crystal & case & theory & remark & result \\
\hline
SiHCl$_2$* → SiCl$_2$* + H* on Rh(100) & - & RPBE//rev-vdW-DF2 & the saddle is mainly another motion than the bond's breaking; the top lies below the separated reactants or products & activation barrier from the adsorbed reactant -0.02 eV \\
the reaction cyclo[CH2CH2CH2CH2CH2]* → cyclo[CH2CH2CH2CH2CH]* + H* on Ir(100) & - & RPBE//rev-vdW-DF2 & the reactant is unbound in this method, so this means little & activation barrier from the adsorbed reactant 0.53 eV \\
reaction Al(C2H5)3* → Al(C2H5)2* + C2H5* on Al-terminated RuAl(100) precovered with 2.5 Me-amd per nm² & 1.61 nm² cell, Me-amd: N,N'-dimethylacetamidinate & RPBE//rev-vdW-DF2 & the layer rearranges into a higher form than its reference, and a lower one may exist; the reactant is unbound in this method, so this means little & activation barrier from the adsorbed reactant 0.93 eV \\
the reaction Ru(acac)2(CO)2* → Ru(CH3C(O)CHC(CH2)O)(acac)(CO)2* + H* on Ru(10-15) & acac: acetylacetonate & optB88-vdW//rev-vdW-DF2 & the same calculation in rev-vdW-DF2 missed its lab check; the barrier may be far too high, as the path may not begin at the reactant's lowest pose & activation barrier from the adsorbed reactant 0.56 eV \\
the reaction Hf(N(CH3)2)CpN* → Hf(N(CH3)2)(Cp)* + N* on Hf/N-terminated HfN(100) & - & r²SCAN+rVV10//rev-vdW-DF2 & the same calculation in rev-vdW-DF2 missed its lab check & activation barrier from the adsorbed reactant 2.65 eV \\
the reaction CH3CH2OH* → CH2CH2OH* + H* on Mo(110) precovered with 2.9 (CH3)3CN per nm² & 1.75 nm² cell & r²SCAN+rVV10//rev-vdW-DF2 & the same calculation in rev-vdW-DF2 missed its lab check on clean surfaces' barriers & activation barrier from the adsorbed reactant 1.00 eV; reverse activation barrier from the separately adsorbed products 1.50 eV; energy of the transition state relative to the gas-phase reactant 0.25 eV \\